At the DFT (r2SCAN) level, CaRuBH in P4/nmm shows a total magnetic moment per atom of 0.00 μ_B/atom.